DFT results

SrYLuF$_8$ [C2/c] was studied in r²SCAN, where its configurational energy (C2 ordering taken as zero) equals -0.394 meV atom⁻¹. Within PBEsol, MgLi$_2$SiS$_2$Se$_2$ [Pm] (50% unlike-species pairs, Pm ordering) is found to have a configurational energy (C2 ordering taken as zero) of 5.512 meV atom⁻¹. Be$_2$Si$_2$P$_3$As [Pm] (50% unlike-species pairs, P1 ordering) was studied in PBEsol+D3(BJ) (remark: doubtful: it includes the strain energy of another functional's geometry), where its configurational energy (C2 ordering taken as zero) equals 70.11 meV atom⁻¹. Within MACE-MPA-0 (machine-learned potential), B$_5$P$_2$AsSb$_2$ [P1] (67% unlike-species pairs, P1 ordering) is found to have a configurational energy (C2 ordering taken as zero) of 4.475 meV atom⁻¹. Cu$_2$CdGeSe$_2$Te$_2$ [P1] (50% unlike-species pairs, P1 ordering) was studied in AM05 (remark: doubtful: it includes the strain energy of another functional's geometry), where its configurational energy (C2 ordering taken as zero) equals 59.63 meV atom⁻¹. Within HSE12, Zn$_2$Si$_2$PSb$_2$As [P1] (67% unlike-species pairs, P1 ordering) (remark: doubtful: it includes the strain energy of another functional's geometry) is found to have a configurational energy (C2 ordering taken as zero) of -25.04 meV atom⁻¹. Within TM, GaAlBAs$_2$P [P1] (50% unlike-species pairs, P1 ordering) (remark: doubtful: it includes the strain energy of another functional's geometry) is found to have a configurational energy (C2 ordering taken as zero) of -0.604 meV atom⁻¹. CoAlCl$_6$ [C2/m] was studied in optB88-vdW, where its configurational energy (C2 ordering taken as zero) equals -0.797 meV atom⁻¹. Within PBEsol+D3(BJ), As$_2$SO$_2$ [P1] (67% unlike-species pairs, P1 ordering) (remark: doubtful: it includes the strain energy of another functional's geometry) is found to have a configurational energy (C2 ordering taken as zero) of -12.63 meV atom⁻¹. Hg$_2$Sn$_2$AsSb$_3$ [Fmm2] was studied in PBEsol+D3(BJ) (remark: doubtful: it includes the strain energy of another functional's geometry), where its configurational energy (C2 ordering taken as zero) equals 13.31 meV atom⁻¹. Ag2Al2STe3 [P1] (P1 order with 50% unlike pairs) was studied in PBEsol0 (remark: doubtful: it includes the strain energy of another functional's geometry), where its configurational energy (C2 ordering taken as zero) equals 0.034 meV atom⁻¹. Ag$_2$HgGeSe$_2$Te$_2$ [P1] (67% unlike-species pairs, P1 ordering) was studied in HSE06 (remark: doubtful: it includes the strain energy of another functional's geometry), where its configurational energy (C2 ordering taken as zero) equals -5.634 meV atom⁻¹.